Simulation summary

Calculations on an O atom (neighbours Ga at 1.82 Å (which has 4 O), In at 2.07 Å (4 O), In at 2.20 Å (5 O); 2.48 Å from the defect) at interstitial H (charge -1; as H on metal; nearest metals In at 2.0 Å, In at 2.0 Å, Zn at 2.4 Å, Zn at 2.9 Å and In at 3.1 Å) in reduced-density amorphous InGaZnO4 (ρ = 5.53 g cm⁻³) with HSE06 ΔSCF on r²SCAN geometries (remark: not checked against measurements; a learned potential made the glass; usually not the lowest form at this charge; without the cell's charged background, about 0.2 eV higher per unit of positive charge) yield an O 1s core-level shift (CLS) from the mean O binding energy in the pristine film of -0.41 eV.
With LAK ΔSCF on r²SCAN geometries, we obtain for the O atom (of those within 4 Å) whose 1s level changes most at interstitial H (charge -1) in amorphous In-Ga oxide (In:Ga = 1:5) (remark: not checked against measurements; a learned potential made the glass; without the cell's charged background, about 0.2 eV higher per unit of positive charge; some sites include a lasting rearrangement of the glass; most sites probably have a lower form) a mean shift in O 1s core-electron binding energy (ΔCEBE) across 8 sites, measured from the oxygen average in the defect-free film of -0.50 eV, an O 1s core-level binding energy shift relative to the O average in the defect-free film (minimum over 8 sites) of -1.23 eV, a maximum ΔEB(O 1s) over 8 sites, referenced to the mean for O in the defect-free film of -0.08 eV, a ΔEB(O 1s) relative to the O average in the defect-free film (mean of the 4 sites coordinated to 3 Ga) of -0.40 eV and a mean core-level binding-energy shift ΔEB of O 1s (3 sites bonded to 1 In and 2 Ga, zero at the O average of the defect-free film) of -0.66 eV.
With HSE06 ΔSCF on r²SCAN+rVV10 geometries, we obtain for an O atom (in C6H20HfN3O3Sn; bonded to H and Hf; one of 2 alike) of the adsorbed product of the step Hf-O-H* + Sn(NMe2)4 → Hf-O-Sn(NMe2)3* + HNMe2 (earlier: HfCl4 binds at O-H and loses Cl as HCl, then H2O replaces the grafted group's Cl with OH, releasing HCl (three times)) on hydroxylated α-cristobalite SiO2(101) (single silanols, 4.9 OH/nm²) (θ = 0.61 nm⁻²) (remark: not checked against measurements; the product may have lower forms) a XPS chemical shift of O 1s vs. O bonded to 2 H in H2O(g) of -2.52 eV.
Calculations on an O atom (bonded to 2 Si at 1.62 to 1.64 Å with an angle of 130°; 5.7 Å into the amorphous SiO2 from the interface) in a stack of amorphous Y2O3/amorphous SiO2 heterostructure with r²SCAN ΔSCF on HSE06 geometries (remark: atoms' shifts narrowly missed their lab check; one small model of the interface; includes this model's interface dipole) yield an O 1s chemical shift from the average binding energy in the bulk-like region of the amorphous Y2O3 of 3.37 eV.
With r²SCAN ΔSCF, we obtain for an O atom (neighbours Ga at 1.85 Å (which has 4 O), In at 2.03 Å (5 O), In at 2.08 Å (5 O); 3.81 Å from the defect) at interstitial H (charge -1; as H on metal; nearest metals Zn at 1.7 Å, In at 1.9 Å, Ga at 2.4 Å, Zn at 3.2 Å and In at 3.3 Å) in amorphous In-Ga-Zn oxide (In:Ga:Zn = 3:1:2) (remark: not checked against measurements; a learned potential made the glass; usually not the lowest form at this charge; without the cell's charged background, about 0.2 eV higher per unit of positive charge) an O 1s core-level shift (CLS) from the mean O binding energy in the pristine film of 0.14 eV.
Calculations on a S-for-O substitution (S_{O}) in monoclinic zirconia (charge +2, on the O site with 3 Zr at 2.05 to 2.16 Å, atom: O with 1 S at 1.70 Å and 3 Zr at 2.18 to 2.28 Å, 1.7 Å from the defect) with r²SCAN ΔSCF (remark: such values missed their lab check) yield a ΔEB(O 1s) relative to the same site in the perfect lattice of 2.52 eV, an O 1s core-level binding energy shift relative to the average over O sites in the perfect crystal of 2.29 eV, an initial-state contribution to the O 1s core-level shift relative to the same site in the perfect crystal of 2.58 eV and a final-state contribution to the O 1s core-level shift relative to the same site in the perfect crystal of -0.06 eV.
Calculations on an O atom (in C5H13AlO; bonded to C and Al, and to Si of the surface) of reacted AlMe2(OiPr) (inserted into a surface Ge-Si bond) on Si0.5Ge0.5(100)-(2×1), with one H on each dimer atom (coverage 0.82 per nm²) with r²SCAN ΔSCF on r²SCAN+rVV10 geometries (remark: not checked against measurements; one random arrangement of the alloy; other products may be lower) yield a BE(O 1s) − BE(O 1s of O bonded to C and Al in AlMe2(OiPr) gas) of 0.89 eV, an initial-state part of the O 1s shift (relative to O bonded to C and Al in gaseous AlMe2(OiPr)) of 2.81 eV and a final-state (screening) part of the O 1s shift (relative to O bonded to C and Al in gaseous AlMe2(OiPr)) of -1.92 eV.
Calculations on an Y-for-Ti substitution (Y_{Ti}) in anatase titanium dioxide (charge -1, atom: O with 2 Ti at 1.91 to 1.93 Å and 1 Y at 2.24 Å, 2.2 Å from the defect) with HSE06 ΔSCF on r²SCAN geometries (remark: such values missed their lab check) yield an EB(O 1s) − EB(O 1s, perfect crystal) of -0.40 eV.
Calculations on an O atom (neighbours Zn at 1.99 Å (which has 4 O), Zn at 2.01 Å (4 O), Zn at 2.03 Å (3 O), Zn at 2.04 Å (4 O); 3.33 Å from the defect) at an O vacancy holding two H (charge 0; as two H on metals; the missing O was bonded to 2 In and 2 Zn; nearest metals Zn at 1.9 Å, Zn at 2.3 Å, In at 2.4 Å, In at 2.6 Å and Zn at 2.7 Å) in a-InZnO (In:Zn = 1:3) with r²SCAN ΔSCF (remark: not checked against measurements; a learned potential made the glass; includes a lasting rearrangement of the glass) yield an O 1s core-level shift (CLS) from the mean O binding energy in the pristine film of 0.07 eV.
Calculations on an O atom (bonded to 4 Hf at 2.09 to 2.51 Å; 1.9 Å into the amorphous HfO2 from the interface) in a stack of amorphous HfO2 on amorphous In3GaZn2O8 with HSE06 ΔSCF (remark: atoms' shifts narrowly missed their lab check; one small model of the interface; includes this model's interface dipole) yield an O 1s chemical shift from the average binding energy in the bulk-like region of the amorphous In3GaZn2O8 of -0.04 eV.
Calculations on an O atom (bonded to 1 H at 0.97 Å and 1 Si at 1.60 Å with an angle of 125°; bonded to the added H; 1.2 Å into the amorphous SiO2 from the interface at the C face (000-1) of 4H-SiC) at interstitial H (charge 0; spin moment 1 μB; 1.0 Å into the amorphous SiO2 from the interface at the C face (000-1) of 4H-SiC) in a stack of 4H-SiC substrate with its polar faces covered by nitrided SiO2 with PBEsol ΔSCF on HSE06 geometries (remark: atoms' shifts narrowly missed their lab check; one small model of the interface; the mean of any spin-split line; the H stays a proton, with its electrons on the stack's own atoms) yield an O 1s CLS vs. mean BE inside defect-free a-SiO2 of -0.38 eV.
With r²SCAN ΔSCF on HSE06 geometries, we obtain for an O atom (bonded to 3 Al at 1.71 to 1.93 Å; 3.0 Å from the defect's centre; 2.9 Å into the amorphous Al2O3 from the interface at the N face (000-1) of GaN) at interstitial H (charge -1; 5.0 Å into the amorphous Al2O3 from the interface at the N face (000-1) of GaN) in a stack of Al2O3 on GaN(0001) (remark: atoms' shifts narrowly missed their lab check; one small model of the interface; the glass has partly ordered) an O 1s BE shift vs. the same atom without the defect of -0.28 eV.
With PBEsol ΔSCF on r²SCAN+rVV10 geometries, we obtain for an O atom (in Cl3MoO; bonded to Mo) of the adsorbed product of the step MoOCl4 → MoOCl3* + Cl* on bare (111)-oriented aluminum surface (θ = 0.91 nm⁻²) (remark: not checked against measurements; the product may have lower forms) an O 1s binding energy shift relative to O bonded to Mo in gas-phase MoOCl4 (work function of the adsorbate-free surface added) of -4.83 eV.
Calculations on interstitial H next to interstitial H in ZrSiO4 [I41/amd] (charge 0, atom: O with 1 Si at 1.63 Å and 2 Zr at 2.16 to 2.25 Å, 2.2 Å from the defect) with PBEsol ΔSCF on r²SCAN geometries (remark: such values missed their lab check) yield an EB(O 1s) − EB(O 1s, perfect crystal) of 0.12 eV.
With r²SCAN ΔSCF, we obtain for a Ni-for-Al substitution (Ni_{Al}) in alpha-alumina [R-3c] (charge +1, atom: O with 1 Ni at 1.88 Å and 3 Al at 1.88 to 2.03 Å, 1.9 Å from the defect) (remark: such values missed their lab check) an EB(O 1s) − EB(O 1s, perfect crystal) of 0.26 eV, an initial-state O 1s binding-energy shift with respect to the pristine crystal of 1.22 eV and a final-state contribution to the O 1s core-level shift relative to the perfect crystal of -0.96 eV.
With LAK ΔSCF on r²SCAN geometries, we obtain for an O atom (neighbours Zn at 1.93 Å (which has 4 O), Zn at 1.94 Å (4 O), Zn at 1.94 Å (4 O), In at 2.16 Å (6 O)) in a-In–Ga–Zn–O with cation ratio In:Ga:Zn = 1:1:4 (pristine structure from quench run 2) (remark: not checked against measurements; a learned potential made the glass) an O 1s core-level shift (CLS) from the mean O binding energy in the pristine film of -0.08 eV.
With r²SCAN ΔSCF on HSE06 geometries, we obtain for an O atom (bonded to 2 Si at 1.61 to 1.67 Å with an angle of 139°; 3.3 Å from the defect's centre; 0.7 Å into the amorphous SiO2 from the Si/SiO2 interface at the channel's upper face) at a Si dangling bond (backed by three Si, a centre of the Pb family) (charge 0; spin moment 1 μB; 0.8 Å into the Si from the Si/SiO2 interface at the channel's upper face) in a stack of HfO2 on Si(110) with an interfacial SiO2 layer (remark: atoms' shifts narrowly missed their lab check; one small model of the interface; the mean of any spin-split line) an O 1s core-level shift relative to the mean binding energy inside the defect-free amorphous SiO2 on the channel's upper face of -0.42 eV.
Calculations on interstitial H in cubic Y2O3 [Ia-3] (charge +1, atom: O with 1 H at 0.99 Å, 4 Y at 2.36 to 2.68 Å and 1 O at 2.74 Å, 1.0 Å from the defect) with r²SCAN ΔSCF (remark: such values missed their lab check; r2SCAN's shift here is within 25% of that measured for like bonds) yield an EB(O 1s) − EB(O 1s, perfect crystal) of 2.80 eV, an initial-state O 1s binding-energy shift with respect to the pristine crystal of 2.08 eV and a final-state contribution to the O 1s core-level shift relative to the perfect crystal of 0.72 eV.
With r²SCAN ΔSCF, we obtain for an O atom (bonded to 2 Hf at 1.98 to 2.00 Å and 1 La at 2.21 Å; bonded to the added La; 2.4 Å into the monoclinic HfO2(010) from the electrode's outer plane) at La on Ti's site (0.5 Å outside the electrode's outer plane) in a stack of (010)-oriented monoclinic HfO2 between two (001)-oriented TiN electrodes with O added at an areal density of 3.7 nm⁻² (remark: atoms' shifts narrowly missed their lab check; one small model of the interface; the shift's zero is unsure by a few tenths of an eV) an oxygen 1s core-electron binding energy relative to its average between 3 and 5.5 Å from the metal in defect-free monoclinic HfO2(010) of -0.45 eV.
With r²SCAN ΔSCF on r²SCAN+rVV10 geometries, we obtain for a surface O atom (bonded to 5 La; 2.0 Å below the adsorbate-free surface's top heavy atom) beside the adsorbed product of the step HfCl4 → HfCl3* + Cl* on La2O3(0001) (hexagonal phase, clean surface) (θ = 0.83 nm⁻²) (remark: its lab check passed, but had no case like this; the substrate's O line converged slowly; the product may have lower forms; a little less sure, as it converged slowly) an O 1s core-level shift with respect to the substrate line of -0.17 eV and a final-state term of ΔEB(O 1s) relative to the substrate peak of -0.06 eV.
Calculations on an O atom (of a hydroxyl; neighbours In at 2.25 Å (which has 5 O), In at 2.31 Å (5 O), In at 2.50 Å (5 O); H at 0.973 Å; 0.97 Å from the defect) at interstitial H (charge -1; as a hydroxyl; nearest metals In at 2.6 Å, Zn at 2.6 Å, In at 2.6 Å, Zn at 2.7 Å and In at 2.9 Å) in a-InZnO (In:Zn = 1:1) with LAK ΔSCF on r²SCAN geometries (remark: a learned potential made the glass; it may ionize in a larger cell; metals trap two of the electrons, and in HSE06 such forms are almost never as stable as charge +1; without the cell's charged background, about 0.2 eV higher per unit of positive charge) yield an O 1s core-level shift (CLS) from the mean O binding energy in the pristine film of 1.20 eV.
With RPBE ΔSCF on r²SCAN+rVV10 geometries, we obtain for an O atom (bonded to C and Si) of intact adsorbed Si(nPr)(OMe)3 on bare (111)-oriented copper surface (θ = 0.67 nm⁻²) (remark: not checked against measurements) a core-level O 1s binding-energy shift (relative to O bonded to C and Si in gaseous Si(nPr)(OMe)3, after adding the adsorbate-free surface's work function) of -0.12 eV.
Calculations on an O atom (bonded to H and C, and to Hf of the surface; donating an H bond to O) of intact adsorbed EtOH on clean m-HfO2(-111) (θ = 0.76 nm⁻²) with r²SCAN ΔSCF on r²SCAN+rVV10 geometries (remark: not checked against measurements) yield a core-level O 1s binding-energy shift (relative to O bonded to H and C in gaseous EtOH) of -1.01 eV, an initial-state part of the O 1s shift (relative to O bonded to H and C in gaseous EtOH) of 1.23 eV and a final-state (screening) part of the O 1s shift (relative to O bonded to H and C in gaseous EtOH) of -2.24 eV.
With LAK ΔSCF on r²SCAN geometries, we obtain for an O atom (of a hydroxyl; neighbours In at 2.17 Å (which has 5 O), In at 2.29 Å (6 O), In at 2.37 Å (6 O); H at 0.986 Å; 0.99 Å from the defect) at interstitial H (charge +1; as a hydroxyl; nearest metals In at 2.5 Å, Ga at 2.7 Å, In at 2.7 Å, In at 2.8 Å and In at 3.1 Å) in a-In–Ga–Zn–O with cation ratio In:Ga:Zn = 2:1:1 (remark: a learned potential made the glass; without the cell's charged background, about 0.2 eV higher per unit of positive charge) an O 1s core-level shift (CLS) from the mean O binding energy in the pristine film of 1.86 eV.
Calculations on an O atom (neighbours Ga at 2.01 Å (which has 4 O), Ga at 2.01 Å (4 O), Zn at 2.06 Å (4 O), Zn at 2.14 Å (4 O); 2.21 Å from the defect) at an O vacancy (charge +2; the missing O was bonded to 1 In, 1 Ga and 2 Zn; nearest metals Zn at 2.1 Å, Zn at 2.2 Å, In at 2.4 Å, Ga at 2.5 Å and In at 3.0 Å) in a-In–Ga–Zn–O with cation ratio In:Ga:Zn = 2:1:3 with HSE06 ΔSCF on r²SCAN geometries (remark: not checked against measurements; a learned potential made the glass; without the cell's charged background, about 0.2 eV higher per unit of positive charge) yield an O 1s core-level shift (CLS) from the mean O binding energy in the pristine film of 1.23 eV.
With HSE06 ΔSCF on r²SCAN geometries, we obtain for an O atom (of a hydroxyl; neighbours In at 2.08 Å (which has 6 O), In at 2.18 Å (5 O); H at 0.995 Å; 1.0 Å from the defect) at interstitial H (charge -1; as a hydroxyl; nearest metals In at 2.5 Å, Ga at 2.5 Å, In at 2.6 Å, In at 2.6 Å and In at 2.9 Å) in amorphous In-Ga oxide (In:Ga = 2:1) (remark: a learned potential made the glass; it may ionize in a larger cell; metals trap two of the electrons, and in HSE06 such forms are almost never as stable as charge +1; includes a lasting rearrangement of the glass; without the cell's charged background, about 0.2 eV higher per unit of positive charge) an O 1s core-level shift (CLS) from the mean O binding energy in the pristine film of 0.34 eV.
Calculations on an O atom (bonded to 3 Al at 1.78 to 2.01 Å and 1 Hf at 2.66 Å; 2.4 Å from the defect's centre; 1.5 Å into the amorphous Al2O3 from the interface) at an O vacancy (charge 0; 0.3 Å into the amorphous Al2O3 from the interface) in a stack of amorphous HfO2/amorphous Al2O3 heterostructure with PBEsol ΔSCF on HSE06 geometries (remark: atoms' shifts narrowly missed their lab check; one small model of the interface; the band offset between the layers probably has the wrong sign) yield an O 1s CLS vs. mean BE inside defect-free a-HfO2 of 0.98 eV, an O 1s binding energy shift due to initial-state effects, relative to the line averaged over the interior of the amorphous HfO2 before the defect is introduced of 0.44 eV and an O 1s final-state shift, referenced to the mean peak position in the interior of the pristine amorphous HfO2 of 0.54 eV.
Calculations on an O atom (bonded to 1 Ti at 1.85 Å and 2 Zr at 2.11 to 2.29 Å; 1.1 Å from the defect's centre; 2.0 Å into the monoclinic ZrO2(010) from the electrode's outer plane) at an O vacancy (2.0 Å into the monoclinic ZrO2(010) from the electrode's outer plane) in a stack of monoclinic ZrO2(010) between TiN(001) electrodes with 5.5 more O per nm² with r²SCAN ΔSCF (remark: atoms' shifts narrowly missed their lab check; one small model of the interface; includes a wider rearrangement of the stack; atoms move off their sites; the defect has rebonded away from its first site) yield an O 1s BE shift vs. the same atom without the defect of 0.23 eV.
Calculations on an O atom (bonded to 2 Si at 1.64 Å with an angle of 133°; 2.9 Å from the defect's centre; 0.2 Å into the amorphous SiO2 from the interface) at a regular Si-Si bond with added F (charge +1; 1.2 Å into the Si from the interface) in a stack of SiO2/Si(001) system with nitrogen incorporation with HSE06 ΔSCF (remark: atoms' shifts narrowly missed their lab check; one small model of the interface) yield an O 1s CLS vs. mean BE inside defect-free a-SiO2 of 0.05 eV.
With PBEsol ΔSCF on HSE06 geometries, we obtain for an O atom (bonded to 3 Hf at 2.06 to 2.24 Å; 1.9 Å into the amorphous HfO2 from the interface) in a stack of amorphous HfO2/amorphous InGaZnO4 heterostructure (remark: atoms' shifts narrowly missed their lab check; one small model of the interface; the band offset between the layers probably has the wrong sign) an O 1s chemical shift from the average binding energy in the bulk-like region of the amorphous InGaZnO4 of -0.37 eV, an initial-state component of the oxygen 1s chemical shift from the mean peak position inside the amorphous InGaZnO4 of -0.50 eV and an O 1s binding-energy shift due to final-state effects (reference: average line inside the amorphous InGaZnO4 film) of 0.13 eV.
With LAK ΔSCF on r²SCAN geometries, we obtain for an O atom (neighbours Zn at 2.07 Å (which has 5 O), In at 2.12 Å (5 O), Zn at 2.13 Å (4 O), In at 2.19 Å (5 O); 2.44 Å from the defect) at an O vacancy holding one H (charge +1; as H on metal; the missing O was bonded to 1 In and 3 Zn; nearest metals Zn at 1.8 Å, In at 2.1 Å, Zn at 2.4 Å, Zn at 2.4 Å and In at 3.6 Å) in a-In–Ga–Zn–O with cation ratio In:Ga:Zn = 5:1:6 (remark: not checked against measurements; a learned potential made the glass; without the cell's charged background, about 0.2 eV higher per unit of positive charge) an O 1s core-level shift (CLS) from the mean O binding energy in the pristine film of 0.06 eV.
Calculations on an O atom (bonded to 2 Al at 1.70 to 1.80 Å and 1 Mo at 2.37 Å; 2.4 Å into the amorphous Al2O3 from the electrode's outer plane) in a stack of amorphous Al2O3 between Mo(110) electrodes with r²SCAN ΔSCF (remark: atoms' shifts narrowly missed their lab check; one small model of the interface; the stack has a lower, rebuilt form; the shift's zero is unsure by a few tenths of an eV) yield a ΔEB(O 1s) relative to the a-Al2O3 average taken 3–5.5 Å from the metal electrode of -0.81 eV.